At the PBEsol level, the (110) facet of Pb3S2I2 (space group C2/m) (12.3 Å slab) shows an EA of 3.71 eV.
At the HSE06 level, the (100) facet of In4GaP2As3 (space group C2) (9.3 Å slab) shows an EA of 3.37 eV.
At the LDA level, the (010) surface of InAlN2 (space group Pna21) (10.0 Å film) shows an EA of 4.53 eV.
At the MVS level, the (110) facet of K2NaIrH6 (space group Fm-3m) (5.7 Å slab) shows an EA of 1.01 eV.